GaAs, tungsten interstitial (W_i), charge +2, spin 1, about C3v symmetry, nucleus: Ga with 4 As at 2.44 to 2.48 Å, 4.72 Å from the atom with the most spin, mean of 6 alike by r2SCAN on HSE06 geometries => net spin on the atom (in its Voronoi cell) 0.005 electrons
BeTe (space group F-43m), (111) surface, 19.6 Å slab, with a stepped cut in a cell of 8.01 × 8.01 Å at 60° by r2SCAN (remark: may depend on the slab's thickness; may be a surface state) => depth of the highest filled level below the vacuum level (the lower of its 2 distinct values) 4.85 eV, depth of the highest filled level below the vacuum level (the higher of its 2 distinct values) 5.12 eV
amorphous mixed oxide of indium, gallium and zinc in the atomic proportions 3:1:1, O atom (neighbours Ga at 1.88 Å (which has 4 O), In at 2.16 Å (5 O), In at 2.19 Å (3 O), In at 2.40 Å (6 O); 2.51 Å from the defect) at an O vacancy holding two H (charge 0; as two H on metals; the missing O was bonded to 2 In and 1 Ga; nearest metals In at 1.8 Å, Ga at 2.0 Å, In at 2.9 Å, Zn at 3.1 Å and In at 3.3 Å) by HSE06 ΔSCF on r2SCAN geometries (remark: not checked against measurements; a learned potential made the glass; includes a lasting rearrangement of the glass) => core-level O 1s binding-energy shift (relative to its element's mean in the defect-free film) 0.82 eV
the reaction MoF5* + Zn* → MoF4* + ZnF* on Mo(110) precovered with 14.3 Zn per nm², 1.12 nm² cell by rev-vdW-DF2 (remark: this method missed its lab check on clean surfaces' barriers; the saddle has no imaginary mode on a rigid slab; the barrier may be too low, as DFT didn't follow the whole path; a lower minimum lies just before the saddle; DFT didn't follow the whole path; the top lies below the separated reactants or products) => activation barrier from the separately adsorbed reactants -0.05 eV
Tb-doped monoclinic HfO2 (P21/c) with Tb on 6.25% of cation sites and charge-compensating vacancies on 1.56% of O sites, stress-free, one quasi-random Hf30Tb2O63 cell by HSE06 on r2SCAN+rVV10 geometries (remark: not checked against measurements) => energy relative to the polar Pca21 phase -60.5 meV per formula unit
ScAl (space group Pm-3m, #221), chromium on the aluminum site (Cr_Al) by optB86b-vdW on r2SCAN geometries => magnetic moment of Cr 1.30 μB
hydroxylated wurtzite ZnO(0001), with 5.6 bridging OH per nm², C atom (in C6H15InN; bonded to 3 H and N; one of 2 alike) of the adsorbed product of the step O-H* + InMe2(dmp) → O-InMe(dmp)* + CH4 (dmp = 3-dimethylaminopropyl), coverage 0.92 per nm² by r2SCAN on r2SCAN+rVV10 geometries (remark: the slab has an unscreened polarization field; the product may have lower forms) => Bader charge of C (ground state) 0.33 e, Bader charge of C (with the core hole, counting its charge) -0.77 e, adsorbate's gain of Bader electrons with the core hole (which overstates the charge transfer) 0.11
bare amorphous InGaZnO4, one impact of a neutral 35 eV Ar atom, incident along the normal, on a line that passes 0.86 Å from O 2.0 Å below the top and 1.02 Å from Zn 2.0 Å below the top, slab at 0 K, depths below the host's highest atom, negative above it by r2SCAN molecular dynamics (remark: one trajectory, not a mean; a learned potential made the glass) => distance from the projectile to its nearest atom (at 34.2 fs) 2.01 Å, distance from the projectile to its nearest atom (at 54.8 fs) 2.45 Å, distance from the projectile to its nearest atom (at 112 fs) 2.73 Å, distance from the projectile to its nearest atom (at 144.1 fs) 3.12 Å, distance from the projectile to its nearest atom (at 174.1 fs) 3.06 Å, distance from the projectile to its nearest atom (at 232.9 fs) 3.71 Å
reaction Si3H8* + F* → SiH3SiH2SiH2* + HF* on Si-terminated IrSi(011) (axes b < a < c) precovered with 5.1 F per nm², 1.57 nm² cell by r2SCAN+rVV10//rev-vdW-DF2 (remark: the same calculation in rev-vdW-DF2 missed its lab check on clean surfaces' barriers; the barrier may be too high, as the path starts above the reactants' lowest state; the layer rearranges into a higher form than its reference, and a lower one may exist; only an estimate, as no saddle converged; the clean surface's value is doubtful; further bonds break past the saddle) => energy of the transition state less that on the clean surface, both relative to the gas 0.35 eV
(110)-oriented 180° domain boundary in polar orthorhombic Hf0.5Zr0.5O2, space group Pca2_1, with the tetragonal pattern kept and the polar layers in register, cations ordered in planes that alternate along c by r2SCAN+rVV10 (remark: not checked against measurements) => change in polarization across the wall (with oxygen crossing the cation plane) 134.4 μC/cm²
β-Ga2O3, iridium on the gallium site (Ir_Ga), octahedral Ga site, neutral by PBEsol => distance from Ir to O (the 4 nearest O) 2.04 Å, stretching force constant between Ir and O (the 4 nearest O) 11.9 eV/Å², distance from Ir to O (the 5th to 6th nearest O) 2.06 Å, stretching force constant between Ir and O (the 5th to 6th nearest O) 9.7 eV/Å²
beta-Si3N4, bismuth on the silicon site (Bi_Si), charge -1, Bi relaxed off the site, like an interstitial beside a vacancy, no free-carrier scattering, 1e20 defects/cm³, averaged over directions by PBEsol (partly with r2SCAN force constants) + T-matrix and Boltzmann transport (remark: the same calculation in r2SCAN missed its lab check on dopants that give free carriers; this method makes the pure crystal's conductivity far too high) => lattice thermal conductivity at 300 K (with only the defect's mass change) 55.8 W/(m K)